Calculated properties

| compound | symmetry | method | calculated minimum direct band gap [eV] |
|---|---|---|---|
| CuBSeS | P-4 | M06 | 3.463 |